compound, symmetry, system, method, remark, result
RuCoSi2, "P4/mmm, tetragonal", "(110) surface, 8.1 Å slab", WC, -, density of states within about 0.2 eV of the Fermi level 0.393 states/eV per atom
Si2CGe, "R3m, rhombohedral", "(11-20) surface, 8.4 Å slab", LDA, -, density of states within about 0.2 eV of the Fermi level 0.293 states/eV per atom
Fe, Fm-3m, "(001) surface, 5.1 Å film", PBEsol, doubtful, density of states within about 0.2 eV of the Fermi level 2.676 states/eV per atom
FeNiB2, -, "(010) film, about 7 Å thick (on the ordered crystal's own axes), with Pd for the outermost Fe", PBEsol, -, density of states within about 0.2 eV of the Fermi level 0.439 states/eV per atom; spin polarisation near the Fermi level 1.73 %; largest spin moment on one atom 0.808 μB
MgO (magnesium monoxide), -, "thin film exposing the (001) face, roughly 8 Å in thickness, outermost O sites occupied by Se", LDA, -, density of states within about 0.2 eV of the Fermi level 0.337 states/eV per atom
TiIrSi2, P21/m, "(010) surface, 8.0 Å film", r2SCAN, -, density of states within about 0.2 eV of the Fermi level 0.573 states/eV per atom
RuNiSi, "P-62m, hexagonal", "(10-10) surface, 5.8 Å slab", r2SCAN, -, density of states within about 0.2 eV of the Fermi level 0.970 states/eV per atom
SnBi, "Cmce, orthorhombic", "(001) surface, 13.0 Å slab", PBE, doubtful, density of states within about 0.2 eV of the Fermi level 0.487 states/eV per atom
Hf2TiN3, C2/m, "(100) surface, 13.2 Å film", vdW-DF-cx, doubtful, density of states within about 0.2 eV of the Fermi level 0.353 states/eV per atom
ThBiSe, "P4/nmm, tetragonal", "(101) surface, 11.6 Å slab", PBEsol, doubtful, density of states within about 0.2 eV of the Fermi level 0.430 states/eV per atom
full-Heusler MnNi2Sb, -, "(110) surface, 4.2 Å slab", r2SCAN+rVV10, -, density of states within about 0.2 eV of the Fermi level 0.611 states/eV per atom; spin polarisation near the Fermi level -51.16 %; largest spin moment on one atom 4.052 μB
Sn2GeSi, "Cm, monoclinic", "(010) surface, 8.3 Å slab", rSCAN, doubtful, density of states within about 0.2 eV of the Fermi level 0.448 states/eV per atom